DFT results

compound; space group; case; method; remark; result
SnSiGeO6; P1; -1.5% biaxial strain in the (001) plane; r2SCAN+rVV10; doubtful; reciprocal of the direction-averaged inverse hole effective mass 4.101 mₑ
In2GaAlSe6; Cm; -; DFT-LDA; -; reciprocal of the direction-averaged inverse hole effective mass 0.628 mₑ
NaLa2FeO6; R-3; -; DFT (PBEsol); doubtful; reciprocal of the direction-averaged inverse hole effective mass 4.718 mₑ
Ga6P5As; Cm; -; DFT (PBE); -; reciprocal of the direction-averaged inverse hole effective mass 0.182 mₑ
AlB3N4; Imm2; P = 4 GPa; r2SCAN+D3(BJ)-ATM; doubtful; reciprocal of the direction-averaged inverse hole effective mass 1.136 mₑ
TiF2Cl2; Cmmm; +1% (010) biaxial strain, out-of-plane dimension fixed; rev-vdW-DF2; doubtful; reciprocal of the direction-averaged inverse hole effective mass 1.536 mₑ
AlH3; R-3c; (0001) in-plane biaxial strain of -1.6%; DFT (PBE); doubtful; reciprocal of the direction-averaged inverse hole effective mass 1.492 mₑ
LaF3; Pnma; -0.5% axial strain in the [100] direction; DFT (PBEsol); doubtful; reciprocal of the direction-averaged inverse hole effective mass 7.227 mₑ
Ga2Al3BN6; Cm; -; DFT (PBE); -; reciprocal of the direction-averaged inverse hole effective mass 0.693 mₑ
willemite-II Si3N4; -; shear strain of +3.38% between the [001] and [110] directions; r2SCAN+D4; doubtful; reciprocal of the direction-averaged inverse hole effective mass 1.231 mₑ
SrMgTi2O6; P4mm; -; DFT (PBE); doubtful; reciprocal of the direction-averaged inverse hole effective mass 1.618 mₑ
MgGeO2; C2/m; P = 5 GPa; DFT-LDA; -; reciprocal of the direction-averaged inverse hole effective mass 0.625 mₑ
SnWO5; Pmc21; -; DFT (r2SCAN); -; reciprocal of the direction-averaged inverse hole effective mass 4.742 mₑ
B2NP; P-4m2; -; DFT (PBEsol); doubtful: the gap is so narrow that the bands may be inverted; reciprocal of the direction-averaged inverse hole effective mass 0.243 mₑ
ordered Ge0.2Si0.8C; I-4; -; DFT-LDA; -; reciprocal of the direction-averaged inverse hole effective mass 0.492 mₑ
Pb2SnTiO6; P4mm; -; DFT (PBEsol); -; "reciprocal of the direction-averaged inverse hole effective mass 0.588 mₑ; second-order elastic constant C11 264.3 GPa; second-order elastic constant C12 83.25 GPa; second-order elastic constant C13 84.69 GPa; second-order elastic constant C33 130.8 GPa"
ordered Ge0.125Si0.875C; P3m1; under uniaxial strain of +1.5% in the [0001] direction, other dimensions fixed; GFN1-xTB (tight binding); -; "reciprocal of the direction-averaged inverse hole effective mass 0.967 mₑ; strain energy per atom 3.408 meV/atom; σ (uniaxial, tension positive) 6.354 GPa"
WMoO4; Cm; at 2 GPa; r2SCAN+rVV10; -; reciprocal of the direction-averaged inverse hole effective mass 0.457 mₑ
ordered W0.5Mo0.5O3; Cmm2; +2% axial strain in the [100] direction; vdW-DF-C09; doubtful; reciprocal of the direction-averaged inverse hole effective mass 1.799 mₑ
Cd3SeTe2; Imm2; shear strain of +1.2% between the [010] and [100] directions; DFT-LDA; -; "reciprocal of the direction-averaged inverse hole effective mass 0.129 mₑ; strain energy per atom 0.119 meV/atom; shear stress component 0.102 GPa"
Bi5AsSe3Te3; P3m1; -; PBE+D3(BJ); doubtful: the gap is so narrow that the bands may be inverted; reciprocal of the direction-averaged inverse hole effective mass 0.254 mₑ
InAl2GaP3Sb; P1; on the lattice of InAl2GaAs3Sb; DFT (PBEsol); -; reciprocal of the direction-averaged inverse hole effective mass 0.155 mₑ
K4AgAuSbAs; Cm; -; PBEsol+D3; -; reciprocal of the direction-averaged inverse hole effective mass 1.354 mₑ
ordered Cd0.2Zn0.8S; R3m; -; WC; -; reciprocal of the direction-averaged inverse hole effective mass 0.491 mₑ
cubic ZrO2; -; P = 10 GPa; DFT (PBEsol); -; reciprocal of the direction-averaged inverse hole effective mass 0.698 mₑ
Hf2Zr2S3Se5; P3m1; +3% biaxial strain in the (0001) plane, other dimensions held; DFT (r2SCAN); -; reciprocal of the direction-averaged inverse hole effective mass 0.627 mₑ
KInP2O7; C2; -; DFT (r2SCAN); doubtful; reciprocal of the direction-averaged inverse hole effective mass 4.848 mₑ
CaCO3; Pnma; +1% biaxial strain in the (010) plane; PBE+D3(BJ); doubtful; reciprocal of the direction-averaged inverse hole effective mass 2.927 mₑ
Ca2SrP2O8; R-3m; +3.6% axial strain in the [0001] direction; vdW-DF-cx; -; reciprocal of the direction-averaged inverse hole effective mass 2.012 mₑ
ZrSn3S8; -; isolated sheet, isotropic in-plane strain of -2.4%; DFT (PBEsol); -; "reciprocal of the direction-averaged inverse hole effective mass 0.322 mₑ; strain energy per atom 12.99 meV/atom; average in-plane stress (tensile positive) -2.339 N/m"
GaAl3P2Sb2; P-4m2; +3% biaxial strain in the (001) plane; DFT (PBE); -; "reciprocal of the direction-averaged inverse hole effective mass 0.186 mₑ; strain energy per atom 12.91 meV/atom; avg. in-plane stress (+ = tension) 2.698 GPa"
ordered Zr0.75Ti0.25Se2; Pmm2; -; DFT (PBE); doubtful: the gap is so narrow that the bands may be inverted; reciprocal of the direction-averaged inverse hole effective mass 0.229 mₑ